the V<sub>6</sub>SiC<sub>3</sub> (10-2) surface [#11] was studied in DFT-r2SCAN, where its surface energy equals 2.4 J/m².
Within DFT-HSE06, Ni<sub>2</sub>HTeO<sub>6</sub> [#1] is found to have a theoretical band gap of 2.1 eV.
MgCu<sub>2</sub>GeTe<sub>4</sub> [#121] was studied in HSEsol, where its theoretical least direct gap equals 1.03 eV, its theoretical band gap with spin-orbit coupling equals 0.75 eV, its density equals 5.50 g/cm³ and its energy above competing phases equals 6 meV/atom.
NiSc<sub>2</sub>P [#38] was studied in DFT-r2SCAN, where its shear modulus equals 71 GPa and its Young's modulus equals 178 GPa.
molybdenum dinitride [#187] was studied in DFT-HSE06, where its theoretical least direct gap equals 1.76 eV and its theoretical band gap with spin-orbit coupling equals 1.17 eV.
the NiMgGe (101) surface [#62] was studied in DFT-r2SCAN (remark: on (101), C next to Mg, H to Mg and Ni), where its barrier to splitting adsorbed CH4 in r2SCAN equals 1.25 eV, its barrier to splitting gaseous CH4 in r2SCAN equals 1.168 eV and its transition-state energy for splitting CH4 in r2SCAN equals 1.17 eV.
ZnSn2As3 [Cc] was studied in DFT-r2SCAN, where its magnetic moment equals 0.0 μB per atom.
Zr<sub>4</sub>ScN<sub>5</sub> [#87] was studied in DFT-r2SCAN, where its formation energy equals -2.0 eV per atom.